Simulation summary

[rev-vdW-DF2] hexagonal ordered W0.5Mo0.5Te2 [#187], (0001) in-plane biaxial strain of +3% (remark: doubtful): hole effective mass mh* harmonically averaged over directions = 1.096 m₀, strain energy = 20.20 meV per atom
[PBE] Ge2ZrTiO8 [P2], +1.5% biaxial strain in the (001) plane (remark: doubtful): hole effective mass mh* harmonically averaged over directions = 2.980 m₀
[r2SCAN] monoclinic ordered In0.125Ga0.375Al0.5N [#8], +0.5% [001] uniaxial strain: hole effective mass mh* harmonically averaged over directions = 0.839 m₀, strain energy = 0.238 meV per atom, uniaxial stress σ (positive in tension) = 1.483 GPa
[r2SCAN] Pb3In2O6 [I4/mmm]: hole effective mass mh* harmonically averaged over directions = 1.383 m₀
[PBE] orthorhombic WTiO5 [#31], (100) in-plane biaxial strain of +1.5%: hole effective mass mh* harmonically averaged over directions = 2.546 m₀, strain energy = 3.584 meV per atom, mean in-plane stress (negative in compression) = 2.976 GPa
[PBE] tetragonal ordered Cd0.25Mg0.25Zn0.5Se [#111], (110) in-plane biaxial strain of +1.6%: hole effective mass mh* harmonically averaged over directions = 0.268 m₀, strain energy = 3.511 meV per atom, mean in-plane stress (negative in compression) = 1.438 GPa
[PBE] monoclinic ordered Mg0.125Zn0.875O [#6], +0.8% [010] uniaxial strain: hole effective mass mh* harmonically averaged over directions = 0.545 m₀, strain energy = 0.287 meV per atom, uniaxial stress σ (positive in tension) = 0.954 GPa
[r2SCAN] rhombohedral ordered Mg0.5Zn0.5Si0.5Ge0.5O3 [#146], (0001) in-plane biaxial strain of -3% (remark: doubtful): hole effective mass mh* harmonically averaged over directions = 1.851 m₀
[PBE] monoclinic ordered Sn0.25Si0.75O2 [#5] (remark: doubtful): hole effective mass mh* harmonically averaged over directions = 4.746 m₀
[PBE] tetragonal PbCl2 [#136]: hole effective mass mh* harmonically averaged over directions = 1.661 m₀
[PBEsol] monoclinic ordered Mg0.5Zn0.5WO4 [#3] (remark: doubtful): hole effective mass mh* harmonically averaged over directions = 2.335 m₀
[revTPSS] Na3BN2 [P21/c], -1.6% biaxial strain in the (100) plane: hole effective mass mh* harmonically averaged over directions = 2.886 m₀
[PBEsol] tetragonal ordered SrZr0.5Hf0.5O3 [#99] (remark: doubtful): hole effective mass mh* harmonically averaged over directions = 1.335 m₀
[BLYP] ordered AlTe0.25Se0.25S0.5, two-dimensional structure: hole effective mass mh* harmonically averaged over directions = 0.287 m₀
[revTPSS] SnGeO4 [Pnc2]: hole effective mass mh* harmonically averaged over directions = 2.011 m₀
[BLYP+D3] orthorhombic CuCsCl3 [#20], (001) in-plane biaxial strain of +1%, no out-of-plane cell relaxation (remark: doubtful: the gap is so narrow that the bands may be inverted): hole effective mass mh* harmonically averaged over directions = 2.239 m₀
[rev-vdW-DF2] monoclinic PbGe3Se4 [#6], (001) in-plane biaxial strain of +1.5%: hole effective mass mh* harmonically averaged over directions = 0.922 m₀, strain energy = 2.657 meV per atom, mean in-plane stress (negative in compression) = 1.174 GPa
[r2SCAN+rVV10] monoclinic Ni3Pd3Rb4S8 [#5], (001) in-plane biaxial strain of +1%: hole effective mass mh* harmonically averaged over directions = 2.493 m₀, strain energy = 0.661 meV per atom, mean in-plane stress (negative in compression) = 0.458 GPa
[r2SCAN] hexagonal CdRbCl3 [#186] (remark: doubtful): hole effective mass mh* harmonically averaged over directions = 1.225 m₀
[PBE] trigonal LuYO3 [#156]: hole effective mass mh* harmonically averaged over directions = 0.838 m₀, G_VRH = 40.39 GPa, VRH-averaged elastic modulus E = 111.0 GPa, C11 = 251.2 GPa, C12 = 144.5 GPa
[PBEsol+D3(BJ)] tetragonal InKSe2 [#122]: hole effective mass mh* harmonically averaged over directions = 0.619 m₀
[optB88-vdW] trigonal ordered W0.5Mo0.5SeTe [#156], under +2.25% shear between [11-20] and [0001]: hole effective mass mh* harmonically averaged over directions = 1.103 m₀, strain energy = 0.486 meV per atom, stress in shear = 0.282 GPa
[r2SCAN] Cd2Bi2S4IBr [Cm]: hole effective mass mh* harmonically averaged over directions = 1.379 m₀
[r2SCAN] In2GeSiO7 [Cm] (remark: doubtful): hole effective mass mh* harmonically averaged over directions = 2.207 m₀
[PBEsol] orthorhombic ordered CsPbCl1.5Br1.5 [#47], +0.8% [010] uniaxial strain: hole effective mass mh* harmonically averaged over directions = 0.153 m₀, strain energy = 0.298 meV per atom, uniaxial stress σ (positive in tension) = 0.401 GPa
[PBE] rhombohedral TiMg2SiO6 [#146]: hole effective mass mh* harmonically averaged over directions = 1.671 m₀
[LDA] trigonal ordered In0.25Ga0.75Se0.75S0.25 [#156]: hole effective mass mh* harmonically averaged over directions = 0.198 m₀
[WC] cubic Al5AgSe8 [#216], (001) in-plane biaxial strain of -4.5% (remark: doubtful): hole effective mass mh* harmonically averaged over directions = 0.641 m₀
[PBE+D3] Lu2GaAlO6 [R3]: hole effective mass mh* harmonically averaged over directions = 2.342 m₀
[PBE] SnO2 [Fd-3m] (remark: doubtful): hole effective mass mh* harmonically averaged over directions = 2.673 m₀
[PBEsol] trigonal ScLa3O6 [#156] (remark: doubtful): hole effective mass mh* harmonically averaged over directions = 4.195 m₀
[PBEsol] Y2O2Te [I4/mmm], +1% biaxial strain in the (001) plane: hole effective mass mh* harmonically averaged over directions = 0.417 m₀, strain energy = 2.299 meV per atom, mean in-plane stress (negative in compression) = 2.056 GPa